We ran B2GP-PLYP-D3(BJ)//ωB97X-D3(BJ) on the gas-phase dissociative electron attachment e⁻ + ZnEt(SiMe3) → Zn(SiMe3) + C2H5⁻ (remark: not checked against measurements) and found that its thermodynamic energy threshold E$_{thr}$ at 0 K is 2.96 eV.
We ran CCSD(T)//ωB97X-D3(BJ) on the gas-phase dissociative ionization e⁻ + SnH2(NH3) → SnH2⁺ (as loosely held pieces) + NH3 + 2 e⁻ (remark: not checked against measurements) and found that its thermodynamic energy threshold E$_{thr}$ at 0 K is 8.53 eV.
We ran PBE0-D3(BJ)//ωB97X-D3(BJ) on the gas-phase ion-pair formation e⁻ + Rh(NMe2)3 → Rh(NMe2)2⁺ + NMe2⁻ + e⁻ (remark: not checked against measurements; the double hybrid and the other functionals disagree; a ground state's spin is unsure) and found that its thermodynamic energy threshold E$_{thr}$ at 0 K is 8.59 eV.
When the gas-phase dissociative ionization e⁻ + GeEtCl2 → GeCl2 + C2H5⁺ + 2 e⁻ is calculated with ωB97M-V//ωB97X-D3(BJ) (remark: not checked against measurements), the thermodynamic energy threshold E$_{thr}$ at 0 K is 9.11 eV.
We ran ωB97M-V//ωB97X-D3(BJ) on the reaction Te(NH$_2$)(g) + e⁻ → Te(g) + NH$_2$⁺(g) + 2e⁻ (remark: not checked against measurements) and found that its thermodynamic energy threshold E$_{thr}$ at 0 K is 13.35 eV.
When the gas-phase dissociative ionization e⁻ + HfI(NMe2) → HfI⁺ + NMe2 + 2 e⁻ is calculated with ωB97M-V//ωB97X-D3(BJ) (remark: not checked against measurements; spin-contaminated), the thermodynamic energy threshold E$_{thr}$ at 0 K is 10.95 eV.
We ran B2GP-PLYP-D3(BJ)//ωB97X-D3(BJ) on the gas-phase dissociative electron attachment e⁻ + VO → V⁻ + O (remark: not checked against measurements) and found that its thermodynamic energy threshold E$_{thr}$ at 0 K is 6.11 eV.
When the gas-phase dissociative electron attachment e⁻ + C2HF3 → C2F3 + H⁻ (parent molecule: trifluoroethylene) is calculated with CCSD(T)//ωB97X-D3(BJ) (remark: not checked against measurements), the thermodynamic energy threshold E$_{thr}$ at 0 K is 4.30 eV.
When the gas-phase dissociative electron attachment e⁻ + AlMe2(OtBu) → AlMe2⁻ + OtBu is calculated with r2SCAN-D4//ωB97X-D3(BJ) (remark: not checked against measurements), the thermodynamic energy threshold E$_{thr}$ at 0 K is 4.09 eV.
We ran r2SCAN-D4//ωB97X-D3(BJ) on ion-pair production in the gas phase (e + AsHI → AsH⁺ + I⁻ + e) (remark: not checked against measurements) and found that its thermodynamic energy threshold E$_{thr}$ at 0 K is 8.94 eV.
When the gas-phase dissociative ionization e⁻ + GaCl2(OCH2CF3) → GaCl2⁺ + OCH2CF3 + 2 e⁻ is calculated with B2GP-PLYP-D3(BJ)//ωB97X-D3(BJ) (remark: not checked against measurements), the thermodynamic energy threshold E$_{thr}$ at 0 K is 11.97 eV.
When the gas-phase dissociative ionization e⁻ + BCl(OiPr) → BCl + OiPr⁺ (rearranged) + 2 e⁻ is calculated with CCSD(T)//ωB97X-D3(BJ) (remark: not checked against measurements), the thermodynamic energy threshold E$_{thr}$ at 0 K is 9.79 eV.